Formula & Symmetry & System & Functional & Result \\
\hline
CaCdAsBr & Pmm2 & at a pressure of 1 GPa & GGA-PBE & lowest zone-center optical phonon frequency (negative if imaginary) 33.99 1/cm \\
ScBi2SbTe6 & R3m & - & PET-MAD-S 1.6+D3(BJ) (machine-learned potential) & lowest zone-center optical phonon frequency (negative if imaginary) 17.95 1/cm \\
LiCuO & Cmme & - & SevenNet-l3i5 (machine-learned potential) & lowest zone-center optical phonon frequency (negative if imaginary) -124.8 1/cm \\
ZrO2 & P42/nmc & - & r2SCAN+SOC & lowest zone-center optical phonon frequency (negative if imaginary) 102.8 1/cm \\
Cu2ScAlO4 & P-3m1 & - & r²SCAN & lowest zone-center optical phonon frequency (negative if imaginary) 62.06 1/cm \\
Ba2SnTiO6 & I4/mmm & fixed Pb2SnTiO6 cell & GGA-PBEsol & lowest zone-center optical phonon frequency (negative if imaginary) 114.4 1/cm; mean clamped-ion dielectric constant 5.264; directionally averaged long-wavelength refractive index 2.294; birefringence (n_e − n_o) -0.002 \\
Ru2IrNi & P3m1 & - & PET-OMat-S (machine-learned potential) & lowest zone-center optical phonon frequency (negative if imaginary) 102.0 1/cm \\
Cu2In3 & C2/m & - & PET-MAD-S 1.6 (machine-learned potential) & lowest zone-center optical phonon frequency (negative if imaginary) 38.15 1/cm \\
BaPbZr2O6 & Pmm2 & - & SevenNet-l3i5 (machine-learned potential) & lowest zone-center optical phonon frequency (negative if imaginary) 47.85 1/cm \\
GaTe & - & sheet & LDA & lowest zone-center optical phonon frequency (negative if imaginary) 44.22 1/cm \\
L10 NiFe & - & ε_biax = -3% in the (001) plane & GGA-PBEsol & lowest zone-center optical phonon frequency (negative if imaginary) 207.7 1/cm \\
NiAl9 & P-6m2 & - & MACE-MPA-0 (machine-learned potential) & lowest zone-center optical phonon frequency (negative if imaginary) 24.53 1/cm \\
Al4P3N & Amm2 & - & GFN1-xTB (tight binding) & lowest zone-center optical phonon frequency (negative if imaginary) 86.90 1/cm \\
MnCuP & P-62m & - & MACE-MPA-0 (machine-learned potential) & lowest zone-center optical phonon frequency (negative if imaginary) 82.71 1/cm \\
Ge3Si & P-4m2 & +1% uniaxial deformation along [001] & PET-OMat-S (machine-learned potential) & lowest zone-center optical phonon frequency (negative if imaginary) 89.34 1/cm \\
VCoSi & F-43m & ε_biax = +3% in the (001) plane & r²SCAN & lowest zone-center optical phonon frequency (negative if imaginary) 271.0 1/cm \\
YPt2InSb & P4/nmm & - & PET-MAD-S 1.6 (machine-learned potential) & lowest zone-center optical phonon frequency (negative if imaginary) -42.23 1/cm \\
β-TeO3 & - & at a pressure of 10 GPa & PET-MAD-S 1.6 (machine-learned potential) & lowest zone-center optical phonon frequency (negative if imaginary) 233.0 1/cm \\
CdGePBi & R3m & - & GGA-PBEsol & lowest zone-center optical phonon frequency (negative if imaginary) 18.51 1/cm \\
Cd2PI & R3m & +1.5% biaxial strain in the (0001) plane & PET-OMat-S+D3(BJ) (machine-learned potential) & lowest zone-center optical phonon frequency (negative if imaginary) 30.70 1/cm \\
W3MoO12 & P4 & -3% biaxial strain in the (100) plane, other dimensions held & GGA-PBEsol & lowest zone-center optical phonon frequency (negative if imaginary) -194.8 1/cm \\
Cd2Pd & I4/mmm & - & rev-vdW-DF2 & lowest zone-center optical phonon frequency (negative if imaginary) 100.3 1/cm \\
HfZrSO & P3m1 & - & GGA-PBEsol & lowest zone-center optical phonon frequency (negative if imaginary) 133.9 1/cm \\
alpha-PbO2-type TiO2 & - & +0.5% uniaxial deformation along [001] & GGA-PBEsol & lowest zone-center optical phonon frequency (negative if imaginary) 143.7 1/cm \\
CsAsO2 & P63/mmc & - & MACE-MPA-0 (machine-learned potential) & lowest zone-center optical phonon frequency (negative if imaginary) -240.7 1/cm \\
Mn3Fe5 & Cmm2 & - & MEAM (force field) & lowest zone-center optical phonon frequency (negative if imaginary) 40.93 1/cm \\
LiAg3O2 & Pn-3m & - & MACE-MPA-0 (machine-learned potential) & lowest zone-center optical phonon frequency (negative if imaginary) -146.4 1/cm \\
YScGaN3 & I4mm & fixed YScInN3 cell & GGA-PBE & lowest zone-center optical phonon frequency (negative if imaginary) -225.3 1/cm \\
In6GeS & P-6m2 & - & MACE-MPA-0 (machine-learned potential) & lowest zone-center optical phonon frequency (negative if imaginary) -47.83 1/cm \\
Au4Ag5In3 & P3m1 & - & PET-OMat-S (machine-learned potential) & lowest zone-center optical phonon frequency (negative if imaginary) 21.60 1/cm \\
AgAu3 & Pm-3m & fixed CuAu3 cell & r²SCAN & lowest zone-center optical phonon frequency (negative if imaginary) 103.1 1/cm \\
Sn2GeSi & P-4m2 & ε_biax = -1.5% in the (001) plane & LDA & lowest zone-center optical phonon frequency (negative if imaginary) 54.61 1/cm \\